ZrHfCa2As4 [P2/m], on the lattice of Ca2HfZrP4 / HSE06 / electronic density of states near the Fermi level (within about 0.2 eV): 0.095 states/eV per atom
MoSc2C2 [C2/c] / HSE06 / electronic density of states near the Fermi level (within about 0.2 eV): 0.366 states/eV per atom